| compound | symmetry | system | functional | result |
|---|---|---|---|---|
| orthorhombic BaN2Si | Cmce, orthorhombic | (001) facet | G₀W₀@r²SCAN, with the vacuum from r²SCAN | E_vac − E_VBM at the G0W0 level 4.49 eV; depth of the G0W0 quasiparticle conduction band edge below the vacuum level -0.12 eV |
| chalcopyrite CuInS2 | I-42d, tetragonal | - | r²SCAN+rVV10 | elongation of the Wulff shape 1.19; flatness of the equilibrium crystal habit 1; largest {hkl} Wulff area fraction 39 %; Wulff-shape surface energy Σγ_hkl A_hkl/ΣA_hkl 0.69 J/m^2; energy of formation of a 5 nm nanocrystal -0.517 eV atom⁻¹; equilibrium morphology sphericity 0.93 |
| orthorhombic C5Nb4Ta | Immm, orthorhombic | - | r2SCAN | D_calc 9.06 g/cc; energy relative to the most stable decomposition products 12 meV per atom; cohesive energy 7.82 eV atom⁻¹; DOS(EF) 0.35 per eV per atom |
| triclinic Nb5Ta4Ti2 | P-1, triclinic | (102) facet | r2SCAN | surface energy 2.3 J/m^2 |
| orthorhombic Cu4Ge4La3 | Immm, orthorhombic | (107) facet | r2SCAN | DFT-r2SCAN adsorption energy of atomic oxygen -2.311 eV |
| G-phase Al16Ni7Zr6 | - | - | r2SCAN | net spin moment 0.0 Bohr magnetons per atom |
| monoclinic Bi7Cl40K16Lu | Cm, monoclinic | - | HSEsol | V/N 27 A^3/atom |
| tetragonal Cu9Ni4Sc11 | P4/mmm, tetragonal | - | r²SCAN+rVV10 | E_f -0.3 eV atom⁻¹ |